According to DFT (r2SCAN), orthorhombic La2CoCuAu (space group Cmcm) has a theoretical band gap of 0.00 eV.

According to DFT (r2SCAN), MnN (space group F-43m) (remark: With all its spins parallel, the crystal lies 151 meV per spin above this order in r2SCAN, which is far more than in the model. So its spins don't follow the model, and none of these values can be relied on) has a mean Mn spin moment together with the spin it induces in its surroundings of 3.16 μ_B.